DFT results

GeNi₂Si in Pmc2₁, biaxially strained by -3% in the (001) plane
functional: GGA-PBE
Fermi-level density of states: 0.261 states/eV per atom

Al₂IrTa in I4̄m2
functional: GGA-PBEsol
Fermi-level density of states: 0.570 states/eV per atom
average electron speed at the Fermi level: 3.470 10⁵ m/s

CoSb₆Se₂ in P6̄2m, in the CoSb₆Te₂ lattice
functional: r²SCAN
Fermi-level density of states: 0.527 states/eV per atom

MoReTe4 in P-6m2, at 1.5 GPa
functional: rVV10
remark: doubtful: the k-mesh, or the interpolation on it, may be too coarse
Fermi-level density of states: 0.653 states/eV per atom
spin polarisation of the electronic states near the Fermi level: 32.55 %

GeNiPtSi in Pmn2₁, biaxially strained by +1.5% in the (100) plane
functional: GGA-PBEsol
Fermi-level density of states: 0.299 states/eV per atom
E(ε) − E(0): 4.252 meV/atom
mean in-plane stress σ∥ (positive = tensile): 2.985 GPa

indium phosphide, two-dimensional (2D) nanosheet
functional: GGA-PBEsol
remark: doubtful
Fermi-level density of states: 0.168 states/eV per atom

HfNbO₆Pb₂ in P4/mmm, -0.5% [001] uniaxial strain
functional: GGA-PBEsol
remark: doubtful
Fermi-level density of states: 0.418 states/eV per atom

IrCoAl2 in P21
functional: GGA-PBE
Fermi-level density of states: 0.571 states/eV per atom
spin polarisation of the electronic states near the Fermi level: -13.34 %
largest on-site spin moment: 0.524 μ_B

AlGaNSb in Pmm2
functional: revPBE
Fermi-level density of states: 0.323 states/eV per atom
average electron speed at the Fermi level: 7.652 10⁵ m/s

Al₃NSb₂ in P3m1, biaxially strained by -1.2% in the (0001) plane
functional: r2SCAN+rVV10
Fermi-level density of states: 0.183 states/eV per atom

GaLa₂O₆Ti in P4/mmm, P = 5 GPa
functional: r2SCAN+D3(BJ)-ATM
remark: doubtful
Fermi-level density of states: 0.272 states/eV per atom
spin polarisation of the electronic states near the Fermi level: 67.90 %

RuSi₂ in Fm3̄m, in the CoSi₂ lattice
functional: r²SCAN
Fermi-level density of states: 0.633 states/eV per atom

Ga₂NP in P3m1, biaxially strained by -3% in the (0001) plane
functional: GGA-PBE
Fermi-level density of states: 0.115 states/eV per atom
E(ε) − E(0): 20.67 meV/atom
mean in-plane stress σ∥ (positive = tensile): -7.089 GPa

C₂CuZn₇ in P4/mmm
functional: GGA-PBE
remark: doubtful
Fermi-level density of states: 0.332 states/eV per atom

Au₅Ca in F4̄3m
functional: GGA-PBEsol
remark: doubtful: the k-mesh, or the interpolation on it, may be too coarse
Fermi-level density of states: 0.307 states/eV per atom

CdIn2SnO4 in P-3m1
functional: LDA (VWN)
remark: doubtful
Fermi-level density of states: 0.277 states/eV per atom